Q: What does r2SCAN+rVV10 give for Zn/Mo co-doped zinc-blende GaN (6.25% Zn and 2.08% Mo, as fractions of cation sites) (no applied stress, one SQS realization with cell contents Ga44Zn3MoN48) (remark: not checked against measurements)?
A: The energy relative to the wurtzite phase is 2.7 meV per formula unit.

Q: What does DD-PBE0 on HSE06 geometries give for indium-site copper in bixbyite indium oxide (space group Ia-3) (charge -1, spin 1/2, on the In site with 6 O at a mean 2.19 Å, about C2 symmetry, nucleus: Cu with 4 O at 1.99 to 2.17 Å, part of the defect and with the most spin)?
A: The net spin on the atom (in its Voronoi cell) is 0.752 electrons.

Q: What does rev-vdW-DF2 give for β-titanium trichloride (space group P63/mcm) (remark: not checked against measurements; has imaginary modes; open d shells are described poorly without a U)?
A: The formation energy is -1.8 eV/atom.
In experiments on TiCl3 (phase not stated), the formation enthalpy is -165 kcal/mol, or -1.79 eV/atom (298 K).

Task: estimate the LAK on r2SCAN geometries result for an O atom (bonded to 4 In; 3.94 Å from the defect) at interstitial H (charge -1; as a hydroxyl; nearest metals Zn at 2.4 Å, In at 2.6 Å, In at 2.7 Å, In at 2.7 Å and In at 2.8 Å) in amorphous oxide with a metal composition of In:Ga:Zn = 5:1:3 (remark: such values missed their lab check; a learned potential made the glass; it may ionize in a larger cell; metals trap two of the electrons, and in HSE06 such forms are almost never as stable as charge +1).
Answer: quadrupole coupling C_Q of ¹⁷O 0.52 MHz

Q: What does transition-state theory on ωB97M-V//r2SCAN+rVV10 give for the reaction O-H* + HfCp(OMe)3 → O-Hf(OMe)3* + CpH (HfCp(OMe)3 = (cyclopentadienyl)trimethoxohafnium) at a full inhibitor layer of bis(dimethylamino)dimethylsilane (bound by SiMe2(NMe2)2 + H* → SiC4H12N* + C2H7N; 1.7 per nm²) on amorphous HfO2 film surface with an areal OH density of 6.7/nm² (at a gas pressure of 10 Pa, in a 1.19 nm² simulation cell) (remark: not checked against measurements; one patch of a glass that a learned potential made; with estimated vibrations)?
A: The log10 of the net rate per site in s⁻¹, ignoring competing reactions (150 °C) is -8.5, the log10 of the net rate per site in s⁻¹, ignoring competing reactions (250 °C) is -8.4 and the log10 of the net rate per site in s⁻¹, ignoring competing reactions (350 °C) is -8.3.

Q: What does PBEsol ΔSCF on r2SCAN+rVV10 geometries give for a C atom (in C3H7O; bonded to H, O and 2 C) of reacted iPrOH (split into C3H7O (on Al) and H (on N)) on clean (10-10)-oriented AlN surface (adsorbed at an areal density of 1.08/nm²) (remark: its lab check passed, but had no case like this; other products may be lower)?
A: The core-level C 1s binding energy (from the vacuum level of the adsorbate-free surface, calibrated to one measured line) is 290.94 eV.

Q: What does ωB97M-V//ωB97X-D3(BJ) give for the pre-reaction complex of the gas-phase reaction Si(CH3)3(OCH3) + Si(OOH)(OSiH3)3 → Si(CH3)3(OOSi(OSiH3)3) + CH3OH (singlet; second reactant: a molecular model of a hydroperoxide; surface modeled: silica) (remark: not checked against measurements)?
A: The enthalpy at 298 K relative to the separated reactants is -47.2 kJ/mol.

Q: What does HSE06 on r2SCAN geometries give for an O atom (neighbours Zn at 1.99 Å (which has 4 O), In at 2.05 Å (4 O), In at 2.12 Å (5 O), Zn at 2.12 Å (4 O); 3.0 Å from the defect) at an O vacancy (charge 0; the missing O was bonded to 1 In, 1 Ga and 1 Zn; nearest metals Ga at 1.6 Å, Zn at 1.6 Å, In at 2.0 Å, In at 3.5 Å and Ga at 3.6 Å) in amorphous oxide with a metal composition of In:Ga:Zn = 2:1:2 (remark: such values missed their lab check; a learned potential made the glass)?
A: The quadrupole coupling C_Q of ¹⁷O is 3.62 MHz and the field-gradient asymmetry η is 0.29.

Q: What does ωB97M-V//ωB97X-D3(BJ) give for BH2(CO) → BH(CO) + H (gas phase) (remark: not checked against measurements)?
A: The bond dissociation energy at 0 K is 3.81 eV.

Q: What does rev-vdW-DF2 give for Co(CO)2 adsorbed on Al/Co-terminated CoAl(110)?
A: The net Bader charge on the adsorbate is -1.17 e, the work function change on adsorption (one adsorbate per 0.91 nm²) is 0.27 eV and the highest harmonic wavenumber of the adsorbate is 1762 cm-1.

Q: What does optB88-vdW//r2SCAN+rVV10 give for the reaction SiH2I2 → SiHI* + H* + I* (in which further bonds part too) on clean (110) surface of tungsten (surface cell area 1.13 nm²) (remark: not checked against measurements; other bonds change too)?
A: The reaction energy (from the separated reactants to the adsorbed products) is -4.55 eV.

Task: estimate the CCSD(T)//PBE0-D3(BJ) result for the gas-phase reaction AlH2(CF3) → AlH + CHF3 (remark: not checked against measurements).
Answer: reaction enthalpy at 298 K 84.8 kJ/mol

Q: What does HSE06 on r2SCAN geometries give for a Ga atom (bonded to 4 O; 3.88 Å from the defect) at an O vacancy holding one H (charge +1; as H on metal; the missing O was bonded to 2 Ga and 1 Zn; nearest metals Ga at 1.8 Å, Zn at 2.0 Å, Ga at 2.8 Å, Zn at 3.2 Å and In at 3.3 Å) in InGaZnO4 in the amorphous state (remark: such values missed their lab check; a learned potential made the glass)?
A: The quadrupole coupling C_Q of ⁷¹Ga is -12.9 MHz.

Q: What does r2SCAN with semicore states give for an O atom (bonded to 4 Zn at 1.91 to 2.20 Å) in amorphous In-Zn oxide (In:Zn = 1:2) (defect-free, quenched sample 1) (remark: such values missed their lab check; a learned potential made the glass)?
A: The quadrupole coupling C_Q of ¹⁷O is 2.56 MHz.

Task: estimate the B2GP-PLYP-D3(BJ)//ωB97X-D3(BJ) result for ClO2F → ClO2 + F (gas phase) (remark: not checked against measurements).
Answer: bond dissociation energy at 0 K 2.00 eV

Q: What does DFT-r2SCAN give for an O atom (bonded to 2 In and 1 Zn; 3.77 Å from the defect) at interstitial H (charge +1; as a hydroxyl; nearest metals Ga at 2.4 Å, Ga at 2.7 Å, In at 2.8 Å, Ga at 3.1 Å and Ga at 3.4 Å) in amorphous oxide with a metal composition of In:Ga:Zn = 3:2:1 (remark: such values missed their lab check; a learned potential made the glass)?
A: The quadrupole coupling C_Q of ¹⁷O is 6.30 MHz and the field-gradient asymmetry η is 0.61.

Q: What does r2SCAN+rVV10 give for P21/c Hf0.5Zr0.5O2 with 18.8% of the cations replaced by Sb, charge-balanced by O vacancies at 4.69% site concentration (no applied stress, one SQS realization with cell contents Hf13Zr13Sb6O61) (remark: not checked against measurements)?
A: The mean optical permittivity is 5.01.

Q: What does a collision-limit estimate on CCSD(T)//PBE0-D3(BJ) with Lindemann falloff give for the gas-phase reaction RhCl(PF3)2 → Rh(PF3)2 + Cl (remark: not checked against measurements)?
A: The log10 of an upper bound on the rate constant in s⁻¹ (300 °C, in 100 Pa of N2) is -15.5.

Q: What does DFT-r2SCAN give for the bcc Mo(110) / MnP-type PdSi(010) junction (written bottom/top, 15:3 surface unit cells matched, mismatch strain up to 2.6%, each crystal twisted by 2° from the previous one (close-packed rows)) (remark: this method missed its lab check; an idealized interface)?
A: The work of adhesion (between the lower Mo and the upper PdSi) is 3.52 J/m².

Task: estimate the r2SCAN + defect scattering theory result for a platinum vacancy in Pt2Si (diplatinum silicide) (space group I4/mmm) (remark: not checked against measurements; spin-orbit coupling would change it).
Answer: residual resistivity in the dilute limit (averaged over directions) 6.77 μΩ cm per at.%, residual resistivity in the dilute limit (along a) 8.16 μΩ cm per at.% and residual resistivity in the dilute limit (along c) 3.98 μΩ cm per at.%

Task: estimate the DD-r2SCAN result for a substitutional nitrogen atom paired with the hydrogen interstitial in diamond (carbon) (charge-state-specific ground-state geometry).
Answer: relaxation volume (charge +1, Fermi level at the valence band top) 4.5 Å³, relaxation volume (charge +1, Fermi level at the conduction band bottom) 5.4 Å³, slope of the formation energy with tensile biaxial strain in the (001) plane (charge +1, Fermi level at the valence band top) -235 meV/%, slope of the formation energy with tensile strain under uniaxial stress along [110] (charge +1, Fermi level at the valence band top, minimum over orientations) -229 meV/% and slope of the formation energy with tensile strain under uniaxial stress along [110] (charge +1, Fermi level at the valence band top, maximum over orientations) -4 meV/%

Task: estimate the ωB97M-V/SMD//B3LYP-D4 result for the aqueous reaction of H2SO4 with Si(OH)3–NH2 (a molecular model of silicon nitride) to cleave the Si–N linkage (1 M pre-complexed etchant, +3 explicit H2O, associative route) (remark: this method missed its lab check; ωB97M-V's Si-N barriers are far below those from measured etch rates).
Answer: gas-phase electronic part of the Gibbs energy barrier at 25 °C -2.5 kJ/mol, continuum solvation part of the Gibbs energy barrier at 25 °C 52.5 kJ/mol, zero-point part of the Gibbs energy barrier at 25 °C -16.8 kJ/mol, thermal enthalpy part of the Gibbs energy barrier at 25 °C 5.3 kJ/mol and entropic (-TΔS) part of the Gibbs energy barrier at 25 °C -11.7 kJ/mol

Q: What does r2SCAN + transition-state theory with r2SCAN vibrations give for AuAl (space group P21/m) (at stoichiometry, unit cell with monoclinic angle β = 92°) (remark: this method missed its lab check on diffusion in compounds; a lower path may exist)?
A: The Arrhenius activation energy at 300 °C of the net-transport (not tracer) diffusivity of whole formula units (across (001)) is 2.12 eV, the log10 of the net-transport (not tracer) diffusivity of whole formula units in cm²/s at 100 °C (across (001)) is -28.8, the log10 of the net-transport (not tracer) diffusivity of whole formula units in cm²/s at 300 °C (across (001)) is -18.8, the log10 of the net-transport (not tracer) diffusivity of whole formula units in cm²/s at 400 °C (across (001)) is -16.1, the prefactor of the net-transport (not tracer) diffusivity of whole formula units (across (001)) is 0.6 cm²/s and the activation volume of the net-transport (not tracer) diffusivity of whole formula units (across (001)) is 1.01 atomic volumes.

Task: estimate the PBEsol + Landauer transport result for Al substituting for Cu at the asymmetric 37° grain boundary (-4 -3 5)/(-1 0 1) in θ-CuAl2 (lowest arrangement found, 3.47 antisite atoms per nm²) (remark: the same calculation in r2SCAN missed its lab check on pure metals' clean boundaries; includes any change in the boundary's own structure).
Answer: specific resistance added to the clean boundary's -0.056 fΩ m²